Calculated properties

potassium yttrium pyrophosphate [Cmcm, No. 63] by DFT (r2SCAN) → electron mass (along c) 0.51 m_e, electron mass (along b) 0.53 m_e, electron mass (along a) 0.53 m_e
KSrB₅O₉ [P2₁/c, No. 14] by DFT (r2SCAN) → electron mass (along b) 0.52 m_e, electron mass (at 3° from [101]) 0.67 m_e, electron mass (at 26° from a) 0.74 m_e
Ba₃MgTaNbO₉ [P3m1, No. 156] by DFT (r2SCAN) → electron mass (in the ab plane) 0.96 m_e, electron mass (along c) 1.4 m_e
RbMn₃AlO₈ [Cm, No. 8] by r²SCAN+U → electron mass (along b) 5.5 m_e, electron mass (along a) 14 m_e